Simulation summary

Compound & Case & Theory & C-H distance in the transition state (breaking bond) [Å] & Magnitude of the transition state's imaginary frequency (rigid slab) [cm-1] & Net Bader charge on the adsorbate in the transition state [e] & Zero-point correction to the forward barrier [eV] \\
\hline
HCHO* dissociation to HCO* and H* on the Rh(111) surface with 1.9 preadsorbed EtCp ligands per nm² & 1.57 nm² cell & rev-vdW-DF2 & 1.44 & 511 & -0.49 & -0.12 \\